DFT results

We ran r2SCAN+U on CoTiRuO6 (space group P-31c, No. 163) and found that its V/N is 10 Å³ per atom.
When BaSrYNbO6 (space group P-1, No. 2) is calculated with DFT (r2SCAN), the heat of formation is -3.4 eV per atom.
When CaHgF6 (space group R-3, No. 148) is calculated with hybrid DFT (HSE06), the largest magnitude of the magnetisation integrated over one Hg-centred atomic sphere is 0.63 μ_B and the largest magnitude of the magnetisation integrated over one F-centred atomic sphere is 0.23 μ_B.
We ran DFT (r2SCAN) on MnAuSb (space group F-43m, No. 216) and found that its average Bader volume of Mn is 14.2 Å³, its average Bader volume of Au is 24.8 Å³ and its average Bader volume of Sb is 26.9 Å³.
When PbHg4F10 (space group I4/m, No. 87) is calculated with DFT (r2SCAN), the conduction-band density-of-states effective mass is 1.5 m0, the Nc at 300 K is 4.6e+19 per cm³, the energy separation to the next conduction band is 2.01 eV, the hole effective mass mh* is 4.2 m0, the hole density-of-states effective mass is 10 m0 and the NV (300 K) is 8.3e+20 per cm³.
We ran DFT (r2SCAN) on MnScSe3 (space group R-3) and found that its ρ × λ (worst axis) is 53.5 ×10⁻¹⁶ Ω m² and its degree of spin polarization of the current is 100 %.
We ran DFT (r2SCAN) on La6RuZn2 (space group Amm2, No. 38) and found that its L* is 83, its CIE 1976 a* coordinate is 1, its CIE 1976 b* coordinate is 1 and its C* value in CIELAB color space is 2.
We ran r2SCAN+U on TbMnO3 (space group Pnma, No. 62) and found that its average Tb Bader charge is 2.20 e, its average Mn Bader charge is 1.80 e and its average O Bader charge is -1.33 e.
We ran r2SCAN+rVV10 on C6H24F6N2O2Sn (space group C2/m, No. 12) and found that its EFG Vzz (O) is -13.4 ×10²¹ V/m², its quadrupole asymmetry parameter for oxygen is 0.80, its unsigned quadrupole coupling constant (QCC) of O is 8.27 MHz and its maximum oxygen nuclear quadrupole resonance (NQR) frequency is 2.26 MHz.
We ran r2SCAN+U on Ca2ZrVO6 (space group C2/m) and found that its elastic tensor component C46 is -8.0 GPa.
When Y8PtSe3S4 (space group R-3m, No. 166) is calculated with DFT (r2SCAN), the average Y Bader charge is 1.75 e, the average Pt Bader charge is -2.52 e, the average Se Bader charge is -1.57 e and the average S Bader charge is -1.69 e.
We ran r2SCAN+rVV10 on Ba8Pt3Cu (space group R-3m) and found that its L* is 74, its CIE 1976 a* coordinate is -11, its CIE 1976 b* coordinate is 28 and its C* value in CIELAB color space is 30.
When Ti5Si2P (space group I4/mcm) is calculated with DFT (r2SCAN), the bare intraband plasma frequency ħω_p is 2.64 eV, the lowest bare plasma energy over all polarisations is 2.44 eV, the energy of the lowest plasmon mode is 18.87 eV, the αs (opaque sample) is 46 %, the daylight transmission at 10 nm thickness is 25 % and the spectral width of the hyperbolic regime is 0.00 eV.
When Ba2PaSb3 (space group C2/m) is calculated with r2SCAN+rVV10, the electron m* at 8° relative to [101] is 0.97 m0, the electron effective mass along the b axis is 1.2 m0 and the electron m* at 6° relative to [10−1] is 2.0 m0.
We ran DFT (r2SCAN) on Au3SiBi (space group Imma, No. 74) and found that its reflectance at 450 nm is 61 %, its reflectance at 550 nm is 62 %, its reflectance at 633 nm is 61 % and its reflectance at 650 nm is 61 %.
When Lu2Ge2O7 (space group P-1, No. 2) is calculated with hybrid DFT (HSE06), the calculated smallest direct gap is 5.42 eV and the bandgap calculated with spin–orbit coupling (SOC) is 5.30 eV.
When Ca6Ni2Ag (space group Immm) is calculated with DFT (r2SCAN), the Ca 3d PDOS at EF (states/eV/Ca atom) is 0.52, the Ni 3d PDOS at EF (states/eV/Ni atom) is 0.36 and the Ag 4d PDOS at EF (states/eV/Ag atom) is 0.029.
When BaPbF4 (space group P4/mmm, No. 123) is calculated with r2SCAN+SOC, the valence-band spin splitting is 0.00 meV, the linear spin-splitting coefficient for holes is 0.00 eV Å, the conduction-band spin splitting is 0.00 meV and the spin-splitting parameter α of the conduction band is 0.00 eV Å.
We ran r2SCAN+rVV10 on Ba3As4 (space group Fdd2, No. 43) and found that its bulk modulus B is 37 GPa.
We ran r2SCAN+rVV10 on La6CuTe2 (space group P-62m, No. 189) and found that its heat of formation is -0.8 eV per atom.
We ran DFT (r2SCAN) on the 119Sn Mössbauer spectrum of Pd2AuSn2 (space group P3m1, No. 156) and found that its mean isomer shift δ with respect to CaSnO3 or SnO2 is 1.98 mm/s.
We ran DFT (r2SCAN) on Sr3PuRe2N8 (space group P-3m1, No. 164) and found that its magnitude of ms(Pu) with SOC is 3.29 μ_B.
When HgFe2Cl8 (space group C2/m, No. 12) is calculated with r2SCAN+U+rVV10 shifted to the HSE06 gap, the direct absorption onset at α = 1 μm⁻¹ is 3.38 eV, the calculated excess of the optical onset over the energy gap is 0.15 eV, the direct absorption onset at α = 10 μm⁻¹ is 3.56 eV, the absorption coefficient at 589 nm from direct transitions is 0.00 per μm and the ideal solar cell efficiency for a 0.5 μm thick absorber with direct absorption only is 1.8 %.
When La2CoAuC (space group P4/mmm, No. 123) is calculated with DFT (r2SCAN), the σ_abs/V for a small spherical nanoparticle in water at λ = 400–700 nm is 24 μm²/μm³ and the σ_abs/V for a small spherical nanoparticle in water at λ = 700–1350 nm is 7.1 μm²/μm³.
When YSc2Pt9 (space group P4/mmm, No. 123) is calculated with DFT (r2SCAN), the bulk modulus B is 205 GPa.
We ran DFT (r2SCAN) on LaYPtAg (space group F-43m, No. 216) and found that its density of states at the Fermi level is 0.67 per eV per atom.
As measured, V2O3F (rutile, P42/mnm) has a density of 4.57 g/cm³ (X-ray density, X-ray cell). We ran r2SCAN+U on V2O3F (space group Imma, No. 74) and found that its shear modulus is 77.1 GPa, its elastic modulus (E) is 198 GPa, its lateral contraction ratio ν is 0.28, its mass density is 4.45 g/cm^3, its incompressibility K is 121 GPa and its universal anisotropy index A^U is 2.5.
We ran r2SCAN+rVV10 on Cs4BiSbCl12 (space group I4_1/amd, No. 141) and found that its effective mass of electrons in the (001) plane is 6.7 m0 and its electron mass parallel to the c-axis is 22 m0.
We ran r2SCAN shifted to the HSE06 gap on CaZn2(AsO4)2·4H2O (space group Pc, No. 7) and found that its static refractive index n(0) is 1.61, its clamped-ion dielectric permittivity ε(∞) is 2.60, its refractive index at 589 nm is 1.63, its long-wavelength refractive-index anisotropy is 0.037, its Δn at 589 nm is 0.038 and its reciprocal dispersive power is 53.
When Mn2F7 (space group C2/c, No. 15) is calculated with r2SCAN+U+rVV10, the in-plane electron mass is 0.62 m0, the conduction-band density-of-states effective mass is 7.3 m0, the Nc at 300 K is 4.9e+20 per cm³, the separation between the lowest conduction band and the next one of the same spin is 0.48 eV, the hole effective mass mh* is 1.2 m0 and the hole effective mass parallel to the layers is 0.78 m0.
When KNaCoO3 (space group C2/c) is calculated with r2SCAN+U, the TN is 32 K, the MFA critical temperature Tc is 80 K, the Weiss constant θ is -79 K, the energy span of the magnon dispersion is 15 meV, the maximum magnon velocity v_max is 6.0 km/s and the spin-wave velocity along the slowest direction is 2.2 km/s.
We ran DFT (r2SCAN) on V12RhGe3 (space group Pmmm, No. 47) and found that its EFG Vzz (Rh) is -2.08 ×10²¹ V/m² and its quadrupole asymmetry parameter for rhodium is 0.30.